Q: What does HSE give for the (110) Ca2ZnGa6 surface (C2/m, No. 12) (5.0 Å thick) (remark: doubtful)?
A: The density of states within about 0.2 eV of the Fermi level is 0.300 states/eV per atom.